Simulation summary

formula & space group & functional & remark & relaxation-time-normalized electrical conductivity of the undoped crystal at 600 K [×10¹⁸ per Ω m s] & relaxation-time-normalized electrical conductivity of the undoped crystal at 900 K [×10¹⁸ per Ω m s] \\
\hline
Al2CS & P-4m2, No. 115 & r2SCAN + SOC & The undoped crystal's own electrons and holes change the coefficient by 10 μV/K or more up to 10¹⁸ per cm³ at 900 K, and the second set's often at heavier doping and lower temperature too. Those values hang on the gap, and on giving electrons and holes the same relaxation time. r2SCAN usually makes a gap too narrow. HSE06 gives these bands a gap of 1.18 eV & 0.0015 & 0.045 \\